Q: What does PBEsol ΔSCF on HSE06 geometries give for the mean line of the regular Si atoms inside the amorphous SiO2 in a stack of SiO$_{2}$ layer on the (001) surface of silicon (remark: one small model of the interface; the frozen core made Si's shifts 12% too large in test molecules; includes this model's interface dipole)?
A: The Si 2p chemical shift from the average binding energy in the bulk-like region of the elemental Si is 3.82 eV.